DFT results

We ran MACE-MPA-0 (machine-learned potential) on InSn (110) (P4/mmm, #123) (film thickness 4.7 Å) and found that its surface energy per unit area is 0.34 J/m².